First-principles data

HSE06 hybrid DFT predicts that CuTcO₄ [I4̄] has a calculated direct band gap of 2.00 eV.
HSE06 hybrid DFT predicts that GaAsO₄ [Imma] has a calculated direct band gap of 4.84 eV, a calculated E_gap with SO coupling of 4.69 eV, a crystal density of 4.54 g cm⁻³ and a decomposition energy (negative if stable) of 52 meV atom⁻¹. As measured, GaAsO4 (hexagonal, P3121) has a density of 4.2 g/cm³ (calculated from X-ray cell).
HSE06 hybrid DFT gives Rb₂MgS₃ [P1̄] a calculated direct band gap of 3.45 eV.
HSE06 hybrid DFT predicts that AlAsO4 [P21/c] has a calculated direct band gap of 3.96 eV and a calculated E_gap with SO coupling of 3.96 eV.
HSE06 hybrid DFT predicts that Cu₂GaAlS₄ [I4̄] has a calculated direct band gap of 2.61 eV, a crystal density of 3.88 g cm⁻³ and a decomposition energy (negative if stable) of 1 meV atom⁻¹.
HSE06 hybrid DFT gives Ba₃Al₄Sb₂Si₄O₂₂ [P3̄] a calculated direct band gap of 5.19 eV and a calculated E_gap with SO coupling of 5.19 eV.
r2SCAN+rVV10 gives BaAg2SiSe4 [I222] a calculated direct band gap of 0.95 eV.
HSE06 hybrid DFT predicts that SrHfF6 [Fm-3m] has a calculated direct band gap of 9.28 eV.
HSE06 hybrid DFT gives BaCa₂O₃ [P3̄m1] a calculated direct band gap of 4.07 eV and a calculated E_gap with SO coupling of 3.84 eV.
HSE06+D3 predicts that Be₂GeSiP₄ [I4̄2m] has a calculated direct band gap of 1.82 eV, a calculated E_gap with SO coupling of 1.15 eV, a crystal density of 3.08 g cm⁻³ and a decomposition energy (negative if stable) of 3 meV atom⁻¹.
HSE06 hybrid DFT gives AlRuO₃ [R32] a calculated direct band gap of 1.92 eV and a calculated E_gap with SO coupling of 1.49 eV.
HSE06 hybrid DFT predicts that InAlSb₂ [I4̄2d] has a calculated direct band gap of 1.26 eV, a calculated E_gap with SO coupling of 1.03 eV, a crystal density of 5.00 g cm⁻³ and a decomposition energy (negative if stable) of 2 meV atom⁻¹.